Simulation summary

Crystal  System  Method  Remark  Mo 3d5/2 BE (vs. E_F, one-point calibration to experiment) [eV]  ΔBE(Mo 3d5/2) vs. the substrate peak [eV]
Mo(110), with half a layer of O in threefold hollows (2×1)  surface Mo atom (bonded to O and 10 Mo, and to Cl of the adsorbate; 1.1 Å below the adsorbate-free surface's top heavy atom; one of 2 alike) beside intact adsorbed AlCl3, coverage 0.89 per nm²  PBEsol ΔSCF on r2SCAN+rVV10 geometries  its lab check passed, but had no case like this; at best metastable, as a reacted form is lower  227.90  0.01